HSE06 run on Si on C's site near the interface of SiO2 on 4H-SiC(1-100), 2.1 Å into the 4H-SiC from interface 2, at a site bonded to 4 Si (remark: one site in one model; includes a wider rearrangement of the stack; its depth differs with its charge; this method missed its lab check) finished: (+2/0) charge transition level above the VBM of 4H-SiC = 0.77 eV, (+2/0) level below EC of 4H-SiC = 2.36 eV, Et − Ev (+2/0), a-SiO2 = 3.27 eV, separation between the amorphous SiO2 conduction-band edge and the +2/0 trap level, EC − Et = 4.20 eV